glaserite-type FeNa$_{3}$P$_{2}$O$_{8}$ / PBE+U / maximum local spin moment 4.360 μB
NiMn2SnO6 (R3) / PBE / maximum local spin moment 3.913 μB
manganese phosphorus trisulfide, nanosheet / PBEsol (remark: not the ground state) / maximum local spin moment 3.905 μB
In2CdMnCl6 (R3), on the lattice of Ag2CdMnCl6 / PBEsol / maximum local spin moment 4.333 μB
CrFe$_{2}$Sr$_{5}$O$_{10}$ (#42) / PBE+U / maximum local spin moment 4.140 μB
FeZn7Ge4O16 (P-1) / r2SCAN / maximum local spin moment 3.690 μB
Cu$_{5}$Pd$_{5}$EuK (#35) / PBE / maximum local spin moment 6.947 μB
ScCuRbN$_{2}$ (#115) / HSE06 / maximum local spin moment 0.440 μB